Calculated properties

r²SCAN+U run on FeSr4O5 (Pmn21, orthorhombic) finished: total magnetic moment per atom = 0.00 Bohr magnetons per atom
r²SCAN+U run on lithium iron dioxide (Pna21, orthorhombic) finished: total magnetic moment per atom = 0.00 Bohr magnetons per atom